According to r2SCAN meta-GGA, nickel monosilicide (Pnma, No. 62) (MnP-type structure, axes b < a < c, in tension along [101], other stresses relaxed) has a stored elastic energy at 1% elongation of 0.6 meV/atom, a stored elastic energy at 2.5% elongation of 4.0 meV/atom, a stored elastic energy at 3.1% elongation of 6.2 meV/atom and a stored elastic energy at 3.8% elongation of 8.9 meV/atom. At the r2SCAN meta-GGA level, Ga2O3 (C2/m) (β-gallia-type structure, axes b < c < a, β = 104°, in biaxial tension in (010), equal strains in the plane, free along its normal) shows an E_strain at 0.8% biaxial strain of 1.4 meV/atom, an E_strain at 2% biaxial strain of 9.3 meV/atom, an E_strain at 4% biaxial strain of 36.7 meV/atom and an E_strain at 6% biaxial strain of 79.8 meV/atom. According to r2SCAN meta-GGA, an ordered alloy with Bi substituting for 1 of 16 Si atoms in silicon (Fd-3m, No. 227) (neutral Si15Bi cell of symmetry F-43m, in shear on (111) along [11-2], other stresses relaxed) has a deformation energy (42% strain in shear) of 291.0 meV/atom, a deformation energy (44% strain in shear) of 312.1 meV/atom, a deformation energy (45.5% strain in shear) of 328.4 meV/atom, a deformation energy (46.4% strain in shear) of 337.6 meV/atom, a deformation energy (47.2% strain in shear) of 346.6 meV/atom and a deformation energy (49% strain in shear) of 363.8 meV/atom. At the r2SCAN meta-GGA level, tantalum nitride (P-6m2, No. 187) (WC-type structure, in tension along [0001], other stresses relaxed) (remark: past the first instability in r2SCAN) shows a stored elastic energy at 17.5% elongation of 631.0 meV/atom, a stored elastic energy at 20% elongation of 793.8 meV/atom, a stored elastic energy at 22.5% elongation of 967.4 meV/atom, a stored elastic energy at 25% elongation of 1149.7 meV/atom, a stored elastic energy at 27.5% elongation of 1338.7 meV/atom and a stored elastic energy at 30% elongation of 1532.5 meV/atom. According to r2SCAN meta-GGA, TiSi2 (Fddd) (C54 structure, axes b < a < c, in shear on (011) along [0-11], other stresses relaxed) has a deformation energy (1.4% strain in shear) of 1.2 meV/atom, a deformation energy (3.5% strain in shear) of 7.5 meV/atom, a deformation energy (7% strain in shear) of 29.0 meV/atom, a deformation energy (10.5% strain in shear) of 63.4 meV/atom, a deformation energy (14% strain in shear) of 109.7 meV/atom and a deformation energy (17.5% strain in shear) of 164.4 meV/atom. At the r2SCAN meta-GGA level, RuAl (Pm-3m) (in biaxial tension in (111), equal strains in the plane, free along its normal) (remark: run without spin, though a magnetic state lies lower at the highest stress) shows an E_strain at 0.8% biaxial strain of 2.3 meV/atom, an E_strain at 2% biaxial strain of 14.1 meV/atom, an E_strain at 4% biaxial strain of 54.5 meV/atom, an E_strain at 6% biaxial strain of 117.9 meV/atom and an E_strain at 8% biaxial strain of 200.8 meV/atom. According to r2SCAN meta-GGA, silica (P3_121, No. 152) (α-quartz structure, in shear on (11-20) along [0001], other stresses relaxed) (remark: the indices depend on the axes' setting, which may be turned 180° about c from the usual one) has a deformation energy (10.5% strain in shear) of 20.3 meV/atom. At the r2SCAN meta-GGA level, BAs (F-43m) (in shear on (111) along [11-2], other stresses relaxed) shows a deformation energy (21% strain in shear) of 186.6 meV/atom, a deformation energy (24.5% strain in shear) of 241.5 meV/atom, a deformation energy (28% strain in shear) of 299.7 meV/atom, a deformation energy (31.5% strain in shear) of 360.1 meV/atom, a deformation energy (35% strain in shear) of 422.1 meV/atom and a deformation energy (38.5% strain in shear) of 485.1 meV/atom. According to r2SCAN meta-GGA, iridium (Fm-3m, No. 225) (in shear on (001) along [100], other stresses relaxed) has a deformation energy (1.4% strain in shear) of 2.4 meV/atom, a deformation energy (3.5% strain in shear) of 14.9 meV/atom, a deformation energy (7% strain in shear) of 58.0 meV/atom and a deformation energy (10.5% strain in shear) of 124.1 meV/atom. According to r2SCAN meta-GGA, rhodium (Fm-3m, No. 225) (in compression along [111], other stresses relaxed) (remark: run without spin, though a magnetic state lies lower at the highest stress) has an energy increase ΔE over the unstrained state at 0.8% compressive strain of 1.3 meV/atom, an energy increase ΔE over the unstrained state at 2% compressive strain of 8.6 meV/atom, an energy increase ΔE over the unstrained state at 4% compressive strain of 36.2 meV/atom, an energy increase ΔE over the unstrained state at 6% compressive strain of 85.2 meV/atom, an energy increase ΔE over the unstrained state at 8% compressive strain of 157.0 meV/atom and an energy increase ΔE over the unstrained state at 10% compressive strain of 252.3 meV/atom. According to r2SCAN meta-GGA, ruthenium (P6_3/mmc, No. 194) (in shear on (11-22) along [11-2-3], other stresses relaxed) has a deformation energy (19.2% strain in shear) of 260.6 meV/atom and a deformation energy (21% strain in shear) of 292.3 meV/atom. At the r2SCAN meta-GGA level, gallium nitride (P6_3mc, No. 186) (wurtzite structure, in uniaxial strain normal to (11-20), lateral lattice held) shows a stored elastic energy at 1.2% elongation of 1.7 meV/atom, a stored elastic energy at 3% elongation of 10.7 meV/atom, a stored elastic energy at 6% elongation of 41.7 meV/atom, a stored elastic energy at 9% elongation of 89.5 meV/atom, a stored elastic energy at 12% elongation of 150.8 meV/atom and a stored elastic energy at 15% elongation of 223.0 meV/atom. According to r2SCAN meta-GGA, alumina (R-3c, No. 167) (corundum-type structure, in uniaxial strain normal to (11-20), lateral lattice held) has a stored elastic energy at 1.2% elongation of 1.9 meV/atom, a stored elastic energy at 3% elongation of 11.4 meV/atom, a stored elastic energy at 6% elongation of 43.4 meV/atom, a stored elastic energy at 9% elongation of 91.8 meV/atom and a stored elastic energy at 12% elongation of 151.8 meV/atom. According to r2SCAN meta-GGA, gold (Fm-3m, No. 225) (in shear on (001) along [110], other stresses relaxed) has a deformation energy (1.4% strain in shear) of 0.3 meV/atom, a deformation energy (3.5% strain in shear) of 1.6 meV/atom and a deformation energy (7% strain in shear) of 5.8 meV/atom. According to r2SCAN meta-GGA, lithium tantalate (R3c, No. 161) (LiNbO3-type structure, in uniaxial strain normal to (0001), lateral lattice held) (remark: past the first instability in r2SCAN) has a stored elastic energy at 12% elongation of 112.6 meV/atom, a stored elastic energy at 15% elongation of 166.3 meV/atom, a stored elastic energy at 16.8% elongation of 201.0 meV/atom, a stored elastic energy at 17.5% elongation of 215.1 meV/atom, a stored elastic energy at 18% elongation of 225.2 meV/atom and a stored elastic energy at 18.4% elongation of 232.1 meV/atom. At the r2SCAN meta-GGA level, molybdenum (Im-3m, No. 229) (in shear on (110) along [001], other stresses relaxed) shows a deformation energy (21% strain in shear) of 205.8 meV/atom, a deformation energy (24.5% strain in shear) of 271.3 meV/atom, a deformation energy (28% strain in shear) of 343.7 meV/atom, a deformation energy (31.5% strain in shear) of 420.5 meV/atom, a deformation energy (35% strain in shear) of 496.8 meV/atom and a deformation energy (38.5% strain in shear) of 567.5 meV/atom.